Calculated properties

formula	symmetry	case	theory	conduction band minimum below the vacuum level [eV]	measured
InI (indium(I) iodide)	Cmcm	(100)-oriented surface, 7.1-Å-thick slab	PBE0@PBE	2.97	-
ferroelectric orthorhombic zirconium oxide(100) surface	-	5.3-Å-thick slab	DFT-LDA	4.00	ZrO2 (phase not stated): electron affinity 2.5 eV